DFT results

scandium trialuminide in Pm-3m, Si substituting for Sc at the (111) antiphase boundary, with a shift of 1/2[1-10]
functional: r2SCAN (VASP)
remark: not checked against measurements; the reference site may not be converged
segregation energy at the site closest to the fault plane (negative = bound): -1.030 eV
change in the fault energy per 1% of sites (of the Sc sites, estimated for a dilute random solution): -15.3 mJ/m²

Rh in Fm-3m, Te on Rh's site at the intrinsic stacking fault on (111)
functional: r²SCAN
remark: not checked against measurements
segregation energy at the site closest to the fault plane (negative = bound): -0.096 eV

copper in Fm-3m, Y substituting for Cu at an intrinsic stacking fault (ISF) on (111)
functional: PBEsol on r2SCAN geometries
remark: not checked against measurements
segregation energy at the site closest to the fault plane (negative = bound): -0.081 eV

gold in Fm-3m, Fe substituting for Au at an intrinsic stacking fault (ISF) on (111)
functional: RPBE on r2SCAN geometries
remark: not checked against measurements; an electronic state is unsure
segregation energy at the site closest to the fault plane (negative = bound): 0.051 eV
segregation energy at the lowest-energy site near the fault (negative = bound): 0.005 eV

C_Si defect 0.4 Å beneath the Sc-terminated (010) surface of ScSi, axes c < a < b
functional: rev-vdW-DF2
remark: this method missed its lab check on pure metals; reference state: run without spin, though it may be magnetic
ΔE_seg (this site minus the equivalent site at 5.4 Å depth): -0.07 eV

Sn_Co defect 0.7 Å beneath the Si-terminated (111) surface of CoSi2, Sn relaxes off the site
functional: r2SCAN+rVV10 on rescaled rev-vdW-DF2 geometries
remark: the same calculation in rev-vdW-DF2 missed its lab check on pure metals; the thin clean slab is slightly more stable with its upper planes slid; reference state: metastable, as a structure with a displaced host atom lies lower
ΔE_seg (this site minus the equivalent site at 3.8 Å depth): -2.67 eV

Br_Mo defect 3.1 Å beneath the Si-terminated surface of tetragonal MoSi2(112), Br relaxes off the site
functional: r2SCAN+rVV10 on rescaled rev-vdW-DF2 geometries
remark: the same calculation in rev-vdW-DF2 missed its lab check on pure metals; metastable, as a structure with a displaced host atom lies over 1 eV lower; reference state: metastable, as a structure with a displaced host atom lies lower
ΔE_seg (this site minus the equivalent site at 5.0 Å depth): -1.30 eV

aluminium in Fm-3m, substitutional Ga solute on the Al site at a coherent (111) twin boundary
functional: RPBE on rescaled r2SCAN geometries (VASP)
remark: not checked against measurements
segregation energy at the site closest to the fault plane (negative = bound): -0.029 eV

carborundum in F-43m, In substituting for Si at an intrinsic stacking fault (ISF) on (111), charge -1
functional: HSE06 on r2SCAN geometries (VASP)
remark: not checked against measurements; uncertain by about 0.01 eV from the potential step across the fault
dopant segregation energy at the site closest to the fault plane, taken from the side of the polar fault with the lower dopant energy, negative values meaning segregation is favored: 0.038 eV
minimum segregation energy over sites near the planar fault, for the side of the polar fault on which the defect has the lower energy, negative if bound to the fault: -0.048 eV

indium mononitride in P6_3mc, Ti_In at the (10-10) IDB* inversion domain boundary, charge +1
functional: HSE06 on r2SCAN geometries
remark: not checked against measurements
segregation energy at the site closest to the fault plane (negative = bound): -0.061 eV
segregation energy at the lowest-energy site near the fault (negative = bound): -0.173 eV

Re in P63/mmc, Cu on Re's site at the I2 stacking fault on (0001)
functional: RPBE on r2SCAN geometries
remark: not checked against measurements
segregation energy at the site closest to the fault plane (negative = bound): 0.144 eV
segregation energy at the lowest-energy site near the fault (negative = bound): 0.037 eV

Ru in P63/mmc, interstitial N at the I1 stacking fault on (0001)
functional: RPBE on r2SCAN geometries
remark: not checked against measurements
E_seg at the most favorable fault site, negative for attraction to the fault: -0.856 eV

CdSe in P63mc, Mn on Cd's site at the I2 stacking fault on (0001), charge 0
functional: r²SCAN
remark: not checked against measurements
segregation energy at the site closest to the fault plane (negative = bound): 0.003 eV
segregation energy at the lowest-energy site near the fault (negative = bound): 0.001 eV
Δγ per 1% of sites (dilute random solution estimate): 0.0 mJ/m²

AlP in F-43m, Mg on Al's site at the intrinsic stacking fault on (111), charge -1
functional: PBEsol on rescaled r2SCAN geometries (VASP)
remark: not checked against measurements; uncertain by about 0.005 eV from the potential step across the fault
dopant segregation energy at the site closest to the fault plane, taken from the side of the polar fault with the lower dopant energy, negative values meaning segregation is favored: -0.008 eV
minimum segregation energy over sites near the planar fault, for the side of the polar fault on which the defect has the lower energy, negative if bound to the fault: -0.018 eV

single substitutional I impurity in the surface plane of Ti(0001), I relaxes off the site
functional: BEEF-vdW on rescaled rev-vdW-DF2 geometries
remark: the same calculation in rev-vdW-DF2 missed its lab check on pure metals; magnetic, but relaxed without spin; metastable, as a structure with a displaced host atom lies lower; reference state: magnetic, but relaxed without spin
ΔE_seg (this site minus the equivalent site at 4.5 Å depth): -2.83 eV

ZnSe in F-43m, I on Se's site at the coherent twin boundary on (111), a rotation twin, charge +1
functional: PBEsol on r2SCAN geometries
remark: not checked against measurements
dopant segregation energy at the site closest to the fault plane, taken from the side of the polar fault with the lower dopant energy, negative values meaning segregation is favored: -0.013 eV

GaAs in F-43m, Mg on Ga's site at the extrinsic stacking fault on (111), charge -1
functional: r2SCAN (VASP)
remark: not checked against measurements; uncertain by about 0.005 eV from the potential step across the fault
dopant segregation energy at the site closest to the fault plane, taken from the side of the polar fault with the lower dopant energy, negative values meaning segregation is favored: -0.014 eV
minimum segregation energy over sites near the planar fault, for the side of the polar fault on which the defect has the lower energy, negative if bound to the fault: -0.024 eV

platinum in Fm-3m, substitutional Cd solute on the Pt site at a coherent (111) twin boundary
functional: RPBE on r2SCAN geometries
remark: not checked against measurements
segregation energy at the site closest to the fault plane (negative = bound): -0.039 eV
segregation energy at the lowest-energy site near the fault (negative = bound): -0.064 eV

elemental tantalum in Im-3m, substitutional Li solute on the Ta site at a coherent (112) twin boundary, after sliding sideways from the ideal structure
functional: RPBE on r2SCAN geometries
remark: not checked against measurements; the reference site may not be converged
segregation energy at the site closest to the fault plane (negative = bound): -0.066 eV
segregation energy at the lowest-energy site near the fault (negative = bound): -0.166 eV

B_Si defect 0.6 Å beneath the Co/Si-terminated (100) surface of CoSi
functional: BEEF-vdW on rescaled rev-vdW-DF2 geometries
remark: the same calculation in rev-vdW-DF2 missed its lab check on pure metals
ΔE_seg (this site minus the equivalent site at 4.4 Å depth): 0.11 eV

InAs in F-43m, Sb on As's site at the intrinsic stacking fault on (111), charge 0
functional: HSE06 on r2SCAN geometries (VASP)
remark: not checked against measurements
segregation energy at the site closest to the fault plane (negative = bound): -0.005 eV

gallium(III) antimonide in F-43m, Ge substituting for Sb at an intrinsic stacking fault (ISF) on (111), charge -1
functional: PBEsol on r2SCAN geometries
remark: not checked against measurements
dopant segregation energy at the site closest to the fault plane, taken from the side of the polar fault with the lower dopant energy, negative values meaning segregation is favored: 0.061 eV
minimum segregation energy over sites near the planar fault, for the side of the polar fault on which the defect has the lower energy, negative if bound to the fault: 0.033 eV

indium monophosphide in F-43m, Bi substituting for P at the (110) antiphase boundary, after sliding sideways from the ideal structure, charge 0
functional: r²SCAN
remark: not checked against measurements; the reference site may not be converged
segregation energy at the site closest to the fault plane (negative = bound): -0.248 eV

elemental silicon in Fd-3m, substitutional Sb solute on the Si site at a coherent (111) twin boundary, charge +1
functional: PBEsol on rescaled r2SCAN geometries (VASP)
remark: not checked against measurements
segregation energy at the site closest to the fault plane (negative = bound): -0.045 eV